{"compound": "Au6Ag2Ge", "space_group": "Cmmm", "system": "(010) surface, 21.1 Å film", "method": "HISS", "density of states within about 0.2 eV of the Fermi level [states/eV per atom]": 0.257}
{"compound": "TaW2Mo8", "space_group": "C2/m", "system": "(110) surface, 8.3 Å film", "method": "EV93", "density of states within about 0.2 eV of the Fermi level [states/eV per atom]": 0.904}
{"compound": "PtY2Si (0 1 0)", "space_group": "Amm2", "system": "t_film = 9.9 Å", "method": "r2SCAN+SOC", "density of states within about 0.2 eV of the Fermi level [states/eV per atom]": 0.785}
{"compound": "InAg2Y", "system": "thin (110)-oriented layer, ~10 Å thick, outermost Ag replaced by Cu", "method": "HSEsol", "density of states within about 0.2 eV of the Fermi level [states/eV per atom]": 0.406}
{"compound": "Ni2Co3Fe", "space_group": "C2/m", "method": "hybrid DFT (HSE06)", "density of states within about 0.2 eV of the Fermi level [states/eV per atom]": 0.373, "spin polarisation near the Fermi level [%]": -41.51, "largest spin moment on one atom [μB]": 3.190}
{"compound": "TaHfSe", "space_group": "P4/nmm", "system": "2D sheet, 3-layer stack", "method": "vdW-DF3-opt2", "density of states within about 0.2 eV of the Fermi level [states/eV per atom]": 0.608}
{"compound": "Sr3Pd2As3", "space_group": "Cmcm", "system": "(010) surface, 11.2 Å film", "method": "MS1", "density of states within about 0.2 eV of the Fermi level [states/eV per atom]": 0.490}
{"compound": "PtMg2Sr (0 0 1)", "space_group": "Cmcm", "system": "t_film = 12.2 Å", "method": "hybrid DFT (HSE06)", "density of states within about 0.2 eV of the Fermi level [states/eV per atom]": 0.429}
{"compound": "Ga2PtY2", "space_group": "C2/m", "method": "r2SCAN+D3(BJ)", "density of states within about 0.2 eV of the Fermi level [states/eV per atom]": 0.527}
{"compound": "IrLaSbO (1 0 1)", "space_group": "P4/nmm", "system": "t_film = 7.6 Å", "method": "hybrid DFT (HSE06)", "density of states within about 0.2 eV of the Fermi level [states/eV per atom]": 0.169}
{"compound": "AlAu4Y5 (1 1 0)", "space_group": "P4/mmm", "system": "t_film = 10.1 Å", "method": "hybrid DFT (HSE06)", "remark": "doubtful", "density of states within about 0.2 eV of the Fermi level [states/eV per atom]": 0.630}
{"compound": "Mo2TaSi6", "space_group": "C2/m", "method": "DFT (r2SCAN)", "density of states within about 0.2 eV of the Fermi level [states/eV per atom]": 0.282}
{"compound": "AgMg3Sr4", "space_group": "P4/mmm", "method": "vdW-DF3-opt2", "density of states within about 0.2 eV of the Fermi level [states/eV per atom]": 0.820}
{"compound": "AlGaZn2Zr2", "system": "thin (11-20)-oriented layer, ~8 Å thick, outermost Al replaced by Mg", "method": "MS0", "density of states within about 0.2 eV of the Fermi level [states/eV per atom]": 0.613}
{"compound": "Zn2AuMg", "space_group": "I4/mmm", "method": "r2SCAN+SOC", "density of states within about 0.2 eV of the Fermi level [states/eV per atom]": 0.186, "mean Fermi velocity [10⁵ m/s]": 11.16}
{"compound": "Pd2NpSi2", "space_group": "I4/mmm", "method": "PBEsol+SOC", "remark": "not the ground state", "density of states within about 0.2 eV of the Fermi level [states/eV per atom]": 1.532, "largest spin moment on one atom [μB]": 3.111, "largest orbital moment on one atom, in size [μB]": 3.478}
{"compound": "GePbC", "space_group": "P-3m1", "system": "(11-20) surface, 7.7 Å film", "method": "DFT-PBEsol", "remark": "doubtful", "density of states within about 0.2 eV of the Fermi level [states/eV per atom]": 0.518}
{"compound": "CuNiScMg (1 1 0)", "space_group": "F-43m", "system": "t_film = 4.4 Å", "method": "r2SCAN+rVV10", "density of states within about 0.2 eV of the Fermi level [states/eV per atom]": 0.872}
{"compound": "IrV9 (1 1 0)", "space_group": "C2/m", "system": "t_film = 7.9 Å", "method": "hybrid DFT (HSE06)", "density of states within about 0.2 eV of the Fermi level [states/eV per atom]": 0.723}
{"compound": "In4Hf3 (1 0 0)", "space_group": "P4/mbm", "system": "t_film = 15.2 Å", "method": "r2SCAN+SOC", "density of states within about 0.2 eV of the Fermi level [states/eV per atom]": 0.901}
{"compound": "Au3Ag2In2", "space_group": "C2/m", "system": "(110) surface, 7.6 Å film", "method": "SOGGA", "density of states within about 0.2 eV of the Fermi level [states/eV per atom]": 0.323}
{"compound": "AlNiP", "system": "thin (110)-oriented layer, about 12 Å thick, orientation given in the ordered crystal's axes, with thallium in place of the outermost aluminum", "method": "hybrid DFT (HSE06)", "density of states within about 0.2 eV of the Fermi level [states/eV per atom]": 0.308}
{"compound": "Ag4NiSc5 (1 1 0)", "space_group": "P4/mmm", "system": "t_film = 6.9 Å", "method": "DFT-PBEsol", "density of states within about 0.2 eV of the Fermi level [states/eV per atom]": 1.022}
{"compound": "InTi8 (1 0 0)", "space_group": "I4/mmm", "system": "t_film = 17.7 Å", "method": "DFT (r2SCAN)", "density of states within about 0.2 eV of the Fermi level [states/eV per atom]": 1.322}